DFT results

[DFT (LDA)] Sc2NbB6 [P6/mmm, no. 191], V_Sc^{×} defect, calculated in a cell of 27 atoms: D(E) averaged from about 0.4 eV below to about 0.4 eV above EF = 0.212 states/eV per atom
[AM05] L12 NbRu3 [Pm-3m], Ta substituting for Nb, 1 in 8: D(E) averaged from about 0.4 eV below to about 0.4 eV above EF = 1.121 states/eV per atom
[DFT (r2SCAN)] Y2PtNi3Si4 [P-4m2], Sb substituting for Si (site 1 of 3), 1 in 16: D(E) averaged from about 0.4 eV below to about 0.4 eV above EF = 0.445 states/eV per atom
[DFT (r2SCAN)] ordered Sn0.1875Ge0.0625Si0.75 [Cm, no. 8], Ga_Sn defect (next to 3 Si and 1 Sn), 1 out of 9 (remark: doubtful: the average over energy may be far from the value at the Fermi level itself, and can even change the other way): D(E) averaged from about 0.4 eV below to about 0.4 eV above EF = 0.057 states/eV per atom
[DFT (LDA)] YMnAlS4 [Imma, no. 74] (remark: not the ground state): D(E) averaged from about 0.4 eV below to about 0.4 eV above EF = 0.207 states/eV per atom, spin polarisation of the electronic states near the Fermi level = 47.17 %, highest spin magnetic moment among all atomic sites = 4.287 Bohr magnetons
[r²SCAN-L] D022 VPt3 [I4/mmm], Hf substituting for V, 1 in 9: D(E) averaged from about 0.4 eV below to about 0.4 eV above EF = 0.883 states/eV per atom, spin polarisation of the electronic states near the Fermi level = 31.86 %, total spin magnetic moment of the cell = 7.106 Bohr magnetons, highest spin magnetic moment among all atomic sites = 1.026 Bohr magnetons
[DFT (r2SCAN)] LaScPd6 [P4/mmm, no. 123], Sc_Pd^{×} defect (next to 8 Pd and 4 Sc), calculated in a cell of 32 atoms: D(E) averaged from about 0.4 eV below to about 0.4 eV above EF = 0.228 states/eV per atom
[mBEEF] Ni5GeSi [P4/mmm, no. 123]: D(E) averaged from about 0.4 eV below to about 0.4 eV above EF = 0.451 states/eV per atom
[DFT (r2SCAN)] ordered Zr0.125Ti0.875N [Cmmm, no. 65]: D(E) averaged from about 0.4 eV below to about 0.4 eV above EF = 0.410 states/eV per atom
[DFT (PBEsol)] NaBi2 [Fd-3m], K substituting for Na, 12.5% K (remark: doubtful): D(E) averaged from about 0.4 eV below to about 0.4 eV above EF = 0.296 states/eV per atom
[DFT (PBEsol)] LaPdAuSn2 [P4/nmm, no. 129], V_Au^{×} defect, calculated in a cell of 30 atoms: D(E) averaged from about 0.4 eV below to about 0.4 eV above EF = 0.476 states/eV per atom
[vdW-DF2] Ta3NbV6Si6 [Amm2, no. 38], Pb_V defect (14-fold site), 8.33% Pb doping: D(E) averaged from about 0.4 eV below to about 0.4 eV above EF = 0.807 states/eV per atom